Simulation summary

According to WC, CaMg5Se6 (C2/m) (+1.6% biaxial strain in the (100) plane) has an electron effective mass of 0.34 m₀.
According to DFT-HSE06, LaCuOS (P4/nmm) has an electron effective mass of 0.54 m₀.
According to SCAN, W2MoSe4Te2 (P3m1, no. 156) (+1.5% (0001) biaxial strain, out-of-plane dimension fixed) has an electron effective mass of 0.40 m₀.
According to DFT-HSE06, LiLuNiPb (F-43m, no. 216) ((001)-plane biaxial strain: +1%) (remark: doubtful) has an electron effective mass of 0.49 m₀.
According to DFT-r2SCAN, NaCaHfNbO6 (F-43m, no. 216) (in the NaSrHfNbO6 lattice) has an electron effective mass of 0.53 m₀.
At the WC level, BaZrO3 (I4/mcm, no. 140) shows an electron effective mass of 0.48 m₀.
According to r2SCAN-L, ScCuV2O7 (C2, no. 5) (remark: doubtful) has an electron effective mass of 1.88 m₀.
According to r2SCAN+D3(BJ)-ATM, Ga4B2N4AsP (Cm, no. 8) (remark: doubtful) has an electron effective mass of 0.23 m₀.